| formula | theory | remark | result |
|---|---|---|---|
| Hf0.6Nb0.4O2.2/ML MoS2 interface | r2SCAN with hybrid band edges | a learned potential made the glass; this method failed its lab check | CBO (barrier for electrons) 1.162 eV; VBO (barrier for holes) 2.266 eV |
| BeO(10-10) (P63mc)/LaCuOSe(100) (P4/nmm) | r2SCAN+rVV10 | - | interfacial work of separation 1.11 J m-2; shortest nearest-neighbour distance across the interface 1.67 Å; interface dipole Δ 0.98 eV |